Simulation summary

SrCu$_{3}$ (R$\bar{3}$m), $\mathrm{Ag_{Cu}}$ (site 1 of 2), 1 in 24
functional: DFT-r2SCAN
N(E) within ~0.4 eV of E$_{F}$: 0.368 states/eV per atom